First-principles data

According to PET-MAD-S 1.6 (machine-learned potential), Fr2Rb2CuAg3Te4 [Cm] has a formation energy of -0.72 eV atom⁻¹.

At the DFT-PBEsol level, cubic Zr₄Rh₄BiSb₃ [P4̄3m] shows a formation energy of -0.95 eV atom⁻¹.

According to MS-B86bl, orthorhombic VPd [Pmma] (remark: doubtful: it includes the strain energy of another functional's geometry) has a formation energy of -0.24 eV atom⁻¹.

According to DFT-PBEsol, monoclinic Lu₂ZrO₅ [C2/c] has a formation energy of -3.53 eV atom⁻¹.

At the r2SCAN+SOC level, hexagonal ZrZn₂ [P6₃/mmc] shows a formation energy of -0.27 eV atom⁻¹. Experimentally, ZrZn2 (Fd-3m) has a formation enthalpy of -148 kJ/mol (298 K).

According to LAK, tetragonal Au₂CdGeTe₄ [I4̄2m] (remark: doubtful: it includes the strain energy of another functional's geometry) has a formation energy of -0.20 eV atom⁻¹.

At the hybrid DFT (HSE06) level, tetragonal TaWRu₄Pt₂ [I4/mmm] shows a formation energy of -0.44 eV atom⁻¹.

At the DFT (r2SCAN) level, orthorhombic Ti₂SiGe [Cmmm] shows a formation energy of -0.51 eV atom⁻¹.

According to DFT-PBEsol, tetragonal CdAlInS₄ [I4̄] has a formation energy of -0.71 eV atom⁻¹.

According to SevenNet-l3i5 (machine-learned potential), orthorhombic Ti₂W₂Co₂CuPt [Fmmm] (remark: doubtful: it relaxed to a cell whose proportions differ from the given one's by over 8%) has a formation energy of -0.23 eV atom⁻¹.

At the PET-OMat-S (machine-learned potential) level, monoclinic CsRbAu₂Te₂Se₄ [C2] shows a formation energy of -0.49 eV atom⁻¹.

At the vdW-DF-cx level, beta-SrHN shows a formation energy of -0.99 eV atom⁻¹.